Within PBEsol+D3(BJ), 3R-WS2 in R3m (-2.25% biaxial strain in the (0001) plane) is found to have an effective mass of electrons of 0.41 m_e.